Task: estimate the HSE06 + one-dimensional multiphonon theory result for C on Si's site next to Pt on Si's site in diamond cubic Si (Fd-3m) (net spin 0 μB at charge 0 and 1 μB at charge -1) (remark: from an extrapolated curve; such values missed their lab check badly, and real capture can be far faster).
Answer: direct NMP electron capture cross section, 300 K, charge state 0 9.4e-16 cm², direct NMP electron capture cross section, 150 K, charge state 0 1.1e-15 cm², direct NMP electron capture cross section, 450 K, charge state 0 8e-16 cm², electron capture coefficient C_n at 300 K by direct multiphonon capture, initial charge state 0 1.9e-08 cm³/s and E_a of the electron capture cross section around 300 K, defect initially in charge state 0 -0.01 eV

Q: What does HISS + one-dimensional multiphonon theory with HSE06 coupling give for silicon-site chromium in sinoite (disilicon dinitride oxide) (net spin 1 μB at charge +1 and 2 μB at charge 0) (remark: such values missed their lab check badly, and real capture can be far faster)?
A: The direct multiphonon hole capture cross-section at 300 K, charge state 0 is 2e-16 cm².

Q: What does r2SCAN + one-dimensional multiphonon theory with HSE06 coupling give for interstitial nickel in monoclinic hafnium oxide (net spin 0 μB at charge +2 and 1 μB at charge +1) (remark: the host also self-traps holes; such values missed their lab check badly, and real capture can be far faster)?
A: The direct multiphonon hole capture cross-section at 300 K, charge state +1 is 5.2e-20 cm².

Q: What does DD-r2SCAN + one-dimensional multiphonon theory with HSE06 coupling give for oxygen-site nitrogen in sapphire (alumina) (net spin 1 μB at charge +2 and 0 μB at charge +1) (remark: the spin is unsure; from an extrapolated curve; such values missed their lab check badly, and real capture can be far faster)?
A: The direct multiphonon hole capture cross-section at 300 K, charge state +1 is 2.6e-18 cm².

Task: estimate the r2SCAN + one-dimensional multiphonon theory with HSE06 coupling result for a vacancy of Hf in HfZrO4 (Pc) (net spin 1 μB at charge -1 and 0 μB at charge -2) (remark: such values missed their lab check badly, and real capture can be far faster).
Answer: direct NMP electron capture cross section, 300 K, charge state -1 1.4e-23 cm²

Task: estimate the HISS + one-dimensional multiphonon theory with HSE06 coupling result for N on O's site next to interstitial H in wurtzite ZnO (P63mc) (net spin 1 μB at charge +3 and 0 μB at charge +2) (remark: one charge is never the lowest (negative U); the pair isn't bound at some charges; from an extrapolated curve; other routes probably dominate; such values missed their lab check badly, and real capture can be far faster).
Answer: direct NMP electron capture cross section, 300 K, charge state +3 4.6e-20 cm²

Task: estimate the r2SCAN + one-dimensional multiphonon theory with HSE06 coupling result for tin-site bismuth in rutile tin dioxide (net spin 1 μB at charge 0 and 0 μB at charge -1) (remark: such values missed their lab check badly, and real capture can be far faster).
Answer: direct NMP electron capture cross section, 300 K, charge state 0 1.3e-15 cm²

Task: estimate the HSE06 + one-dimensional multiphonon theory result for germanium-site palladium in tetragonal germanium dioxide (net spin 0 μB at charge 0 and 1 μB at charge -1) (remark: such values missed their lab check badly, and real capture can be far faster).
Answer: direct NMP electron capture cross section, 300 K, charge state 0 1.4e-15 cm², direct NMP electron capture cross section, 150 K, charge state 0 2.1e-15 cm², direct NMP electron capture cross section, 450 K, charge state 0 1.1e-15 cm², electron capture coefficient C_n at 300 K by direct multiphonon capture, initial charge state 0 3.1e-08 cm³/s and E_a of the electron capture cross section around 300 K, defect initially in charge state 0 -0.02 eV

Task: estimate the HSE06 + one-dimensional multiphonon theory result for Zn on In's site next to a vacancy of In in bixbyite In2O3 (Ia-3) (on the In site with 6 O neighbours at a mean 2.18 Å and the In site with 6 O neighbours at a mean 2.19 Å, net spin 4 μB at charge +2 and 3 μB at charge +1) (remark: the same atoms are lower as another defect; the spin is unsure; the host also self-traps holes; from an extrapolated curve; other routes probably dominate; the repulsion is overstated; such values missed their lab check badly, and real capture can be far faster).
Answer: direct multiphonon hole capture cross-section at 300 K, charge state +1 1.9e-22 cm², direct multiphonon hole capture cross-section at 150 K, charge state +1 1.7e-24 cm², direct multiphonon hole capture cross-section at 450 K, charge state +1 1.8e-21 cm², hole capture coefficient C_p at 300 K by direct multiphonon capture, initial charge state +1 9.9e-16 cm³/s and E_a of the hole-capture cross-section σ_p(T) around 300 K (initial charge state q = +1) 0.16 eV

Task: estimate the r2SCAN + one-dimensional multiphonon theory with HSE06 coupling result for Ir on Zr's site in monoclinic ZrO2 (P21/c) (net spin 1 μB at charge 0 and 0 μB at charge -1) (remark: other routes probably dominate; such values missed their lab check badly, and real capture can be far faster).
Answer: direct NMP electron capture cross section, 300 K, charge state 0 5.9e-21 cm²

Q: What does r2SCAN + one-dimensional multiphonon theory with HSE06 coupling give for magnesium-site palladium in rock-salt magnesium oxide (net spin 1 μB at charge -1 and 0 μB at charge -2) (remark: depends on where the coupling is taken; such values missed their lab check badly, and real capture can be far faster)?
A: The direct NMP electron capture cross section, 300 K, charge state -1 is 5.7e-19 cm².

Q: What does HISS + one-dimensional multiphonon theory with HSE06 coupling give for the titanium vacancy in tetragonal strontium titanate (I4/mcm) (net spin 1 μB at charge -1 and 0 μB at charge -2, in a metastable form at charge -2) (remark: one charge is never the lowest (negative U); depends on the cell's size; may include a distortion of the host itself; other routes probably dominate; depends on where the coupling is taken; such values missed their lab check badly, and real capture can be far faster)?
A: The direct multiphonon hole capture cross-section at 300 K, charge state -2 is 3.8e-18 cm².

Q: What does DD-r2SCAN + one-dimensional multiphonon theory with HSE06 coupling give for lanthanum-site chromium in A-lanthanum oxide (net spin 1 μB at charge +4 and 0 μB at charge +3) (remark: an unsure charge correction; the host also self-traps holes; the repulsion is overstated; such values missed their lab check badly, and real capture can be far faster)?
A: The direct multiphonon hole capture cross-section at 300 K, charge state +3 is 7.2e-20 cm².

Q: What does HSE06 + one-dimensional multiphonon theory give for Mg on Ga's site next to a vacancy of Ga in beta-Ga2O3 (C2/m) (on the Ga site with 4 O neighbours at a mean 1.84 Å and the Ga site with 6 O neighbours at a mean 2.00 Å, net spin 2 μB at charge -2 and 1 μB at charge -3, in a metastable form at charge -3) (remark: the pair isn't bound at some charges; the host also self-traps holes; its two charges lie on unlike sites; from an extrapolated curve; other routes probably dominate; such values missed their lab check badly, and real capture can be far faster)?
A: The direct multiphonon hole capture cross-section at 300 K, charge state -3 is 2.8e-17 cm², the direct multiphonon hole capture cross-section at 150 K, charge state -3 is 1.1e-17 cm², the direct multiphonon hole capture cross-section at 450 K, charge state -3 is 9.9e-17 cm², the hole capture coefficient C_p at 300 K by direct multiphonon capture, initial charge state -3 is 1.7e-10 cm³/s and the E_a of the hole-capture cross-section σ_p(T) around 300 K (initial charge state q = -3) is 0.07 eV.

Task: estimate the HSE06 + one-dimensional multiphonon theory result for C on Si's site next to a vacancy of Si in 4H-SiC (P63mc) (on the hexagonal site of Si and the hexagonal site of Si, net spin 1 μB at charge +1 and 0 μB at charge 0) (remark: the same atoms are lower as another defect; may be a broken-symmetry spin state; the spin is unsure; the carrier changes its orbital on the way; from an extrapolated curve; other routes probably dominate; such values missed their lab check badly, and real capture can be far faster).
Answer: direct NMP electron capture cross section, 300 K, charge state +1 2.1e-18 cm², direct NMP electron capture cross section, 150 K, charge state +1 1.3e-19 cm², direct NMP electron capture cross section, 450 K, charge state +1 1.2e-17 cm², electron capture coefficient C_n at 300 K by direct multiphonon capture, initial charge state +1 4.2e-11 cm³/s and E_a of the electron capture cross section around 300 K, defect initially in charge state +1 0.12 eV

Task: estimate the r2SCAN + one-dimensional multiphonon theory with HSE06 coupling result for the complex formed by gallium-site tin and the gallium vacancy in monoclinic InGaZnO4 (IGZO) (P2/m) (with its cations ordered, net spin 1 μB at charge -1 and 0 μB at charge -2) (remark: one charge is never the lowest (negative U); from an extrapolated curve; near or past the s-wave limit, so it only shows fast capture; such values missed their lab check badly, and real capture can be far faster).
Answer: direct multiphonon hole capture cross-section at 300 K, charge state -2 2.9e-14 cm²